DFT results

transition-state theory on r²SCAN-D4//PBE0-D3(BJ) predicts that the gas-phase reaction Ge(NHtBu)4 → Ge(NH2)(NHtBu)3 + Me2C=CH2 (remark: not checked against measurements) has a log10 of the high-pressure rate constant in s⁻¹ (200 °C) of -15.7, a log10 of the high-pressure rate constant in s⁻¹ (300 °C) of -10.7 and a log10 of the high-pressure rate constant in s⁻¹ (400 °C) of -7.2.
TASK on r²SCAN geometries predicts that sulfur-doped GaAs (F-43m) with a dopant concentration of 6.9×10²⁰ atoms/cm³ (3.12% of the arsenic replaced) (periodic neutral impurities, r2SCAN lattice of the undoped host, spin-orbit coupling neglected) (remark: not checked against measurements; the sampled k-points may miss some valleys) has a Fermi level above the conduction band edge (undoped host with as many electrons in jellium) of 0.654 eV.
HSE06 on r²SCAN+rVV10 geometries predicts that wurtzite-structure GaN containing 33.3 at.% magnesium and 16.7 at.% niobium relative to total cations (zero external stress, single Ga₂₄Mg₁₆Nb₈N₄₈ SQS cell, concerted ferroelectric switching via layered hexagonal geometry) has a calculated band gap (at the transition state) of 2.18 eV.
rev-vdW-DF2 predicts that the reaction 1/2 [Cu(iPr-amd)]2(g) → Cu(s) + 4/3 CH3CCH(g) + C2H2(g) + 2 HCN(g) + 23/6 H2(g) (iPr-amd: N,N'-diisopropylacetamidinate) (remark: this method missed its lab check, putting depositions too far uphill) has an electronic reaction energy of 9.99 eV, a reaction free energy with each gas at 1 bar (200 °C) of 3.26 eV, a reaction free energy with each gas at 1 bar (300 °C) of 2.11 eV and a reaction free energy with each gas at 1 bar (400 °C) of 0.96 eV.
PBE0-D3(BJ)/SMD//B3LYP-D4 gives the formation of SiF(OH)(NH₂)₂ and SiH₃(NHSiH₃) from SiF(NH₂)₂(N(SiH₃)₂) and H₂O in aqueous solution (un-ionized molecules at 1 M in pure water, without explicit solvation) (remark: checked against only a few measurements) a Gibbs energy of reaction at 25 °C of -36.4 kJ/mol.
r²SCAN+rVV10//rev-vdW-DF2 gives PF₃ adlayer on Al-terminated RuAl(100) (supercell area of 1.07 nm²) (remark: not checked against measurements) a mean adsorption energy per adsorbate (negative if bound) (0.9 per nm²) of -1.65 eV, a mean adsorption energy per adsorbate (negative if bound) (1.9 per nm²) of -1.59 eV and a mean adsorption energy per adsorbate (negative if bound) (2.8 per nm²) of -1.47 eV.
transition-state theory on r²SCAN+rVV10 gives the reaction CH3S* → CH3* + S* at a full inhibitor layer of methanethiol (bound by MeSH → CH3S* + ½ H2; 6.3 per nm²) on clean Ru(0001) (surface cell area 1.57 nm²) (remark: this method missed its lab check on layers' densities and losses) a Arrhenius activation energy of the forward reaction (250 °C) of 0.53 eV, a log10 of the prefactor of the forward reaction in s⁻¹ (250 °C) of 12.7, a log10 of the rate constant of the forward reaction in s⁻¹ (250 °C) of 7.6 and a log10 of the forward rate per site in s⁻¹, ignoring the reverse reaction (250 °C) of 7.6.
detailed balance with unit sticking on rev-vdW-DF2 predicts that the CH₃Br/Mo(110) adsorption system (remark: this method missed its lab check on binding energies) has a log10 of the desorption rate constant in s⁻¹ (200 °C) of 5.8, a log10 of the desorption rate constant in s⁻¹ (300 °C) of 7.4 and a log10 of the desorption rate constant in s⁻¹ (400 °C) of 8.5.
PBE0-D3(BJ)/SMD//B3LYP-D4 predicts that the aqueous cleavage of the Si-N bond of SiF3-NHSiH3 (a cluster model of silicon nitride) by water (helped by ethylenediamine) (3 further explicit waters, etchant at 1 mol/L, associative path) (remark: this method missed its lab check; in ωB97M-V/SMD it lies below a neighboring minimum, so is no barrier from that side) has a Gibbs energy of the fourth transition state relative to the separated reactants (H transfer, 25 °C) of -22.5 kJ/mol and a Gibbs energy of the fifth transition state relative to the separated reactants (Si-N breaks, 25 °C) of -16.8 kJ/mol.
HSE06-D3(BJ)//r²SCAN+rVV10 with a ωB97M-V cluster correction gives the reaction H* + H* → H2(g) (recombinative desorption) at the two atoms of the upper terrace's last dimer (Ge-H and Ge-H) on Si(001)-(2×1):H with rebonded SB steps (4.73 nm² supercell) (remark: not checked against measurements) a reaction energy (to the separated products) of 1.61 eV, a reaction energy (to the adsorbed products, before desorption) of 1.53 eV and a desorption energy of the gaseous product of 0.08 eV.
r²SCAN+rVV10 predicts that polar orthorhombic (Pca21) HfO2 with Al on 6.25% of the cation sites and compensating vacancies on 1.56% of the O sites ((111) film at +1% biaxial strain, one quasi-random Hf30Al2O63 cell) has a mean Bader charge of Al of 2.59 e, a mean Bader charge of Hf of 2.73 e and a mean Bader charge of O of -1.38 e.
r²SCAN on r²SCAN+rVV10 geometries gives a C atom (bonded to 3 H and Ga; one of 2 alike) of intact adsorbed GaMe3 on clean NiSi(010) surface (indexed in Pnma with b as the shortest axis) (0.89 nm⁻² coverage) (remark: the thin slab distorts; the surface is metastable, as it has a lower form; at best metastable, as a reacted form is lower) a Bader charge of C (ground state) of -0.43 e, a Bader charge of C (with the core hole, counting its charge) of -1.22 e, an adsorbate's gain of Bader electrons with the core hole (which overstates the charge transfer) of 0.46 and a range of the initial-state C 1s shifts over the like atoms (highest less lowest) of 0.17 eV.